DFT results

the (010) monoclinic GeRuSc<sub>2</sub>Si surface (C2/m) (film 4.0 angstroms in thickness) was studied in HISS, where its density of states within about 0.2 eV of the Fermi level equals 0.483 states/eV per atom.

the (11-20) trigonal LaMnO<sub>6</sub>Sb surface (P312) (film 10.2 angstroms in thickness) was studied in HISS, where its magnetic moment equals 0.33 μB per atom.

A neutral Al vacancy (site 1 of 3) in tetragonal Al<sub>4</sub>Au<sub>3</sub>SnY<sub>2</sub> (P-4m2) (calculated in a cell of 40 atoms) was studied in HSE06, where its density of states within about 0.4 eV of the Fermi level equals 0.314 states/eV per atom.

Within r²SCAN, Hf substituting for Sc in Mg7Sc (Fm-3m) (1 in 8) is found to have a substitution energy of 0.73 eV.

A two-dimensional structure of monoclinic ClGa (C2/m) (number of layers: 3) was studied in LDA, where its electron affinity equals 4.41 eV.

A neutral Nb vacancy (site 3 of 4) in rhombohedral MoNb<sub>4</sub>S<sub>10</sub> (R3m) (45-atom simulation cell, with respect to the elemental phases) was studied in r²SCAN+D3(BJ), where its formation energy equals 5.71 eV.

monoclinic ordered Ta<sub>1.25</sub>Nb<sub>0.75</sub>C (Cm) was studied in r²SCAN, where its density of states within about 0.4 eV of the Fermi level equals 0.279 states/eV per atom.

A Be dopant on a Mg site in tetragonal ordered Rb<sub>0.5</sub>Na<sub>0.5</sub>MgBi (P4mm) (substitution level 1/8) was studied in PBEsol, where its substitution energy equals 1.61 eV.

Within PBEsol, orthorhombic GeO<sub>8</sub>TiZr<sub>2</sub> (Cmmm) is found to have a calculated widest gap near the Fermi level of 1.616 eV and a calculated gap between filled and empty levels of 1.616 eV.

orthorhombic As<sub>2</sub>Li<sub>9</sub>Sb (Immm) was studied in PBEsol+D3(BJ) (remark: doubtful), where its electron effective mass equals 0.40 electron masses.

Within MACE-MPA-0+D3(BJ) (machine-learned potential), InGaAl3P5 (Imm2) is found to have a volume of 21.3 Å³ per atom.

Within r²SCAN, the (100) monoclinic ordered LaP<sub>0.8</sub>Sb<sub>0.2</sub> surface (C2/m) (film 12.4 angstroms in thickness) is found to have a mean distance to the nearest neighbour of 2.885 Å, a distance between the film's outermost nuclei of 10.88 Å and a shortest distance between two atoms of 2.739 Å.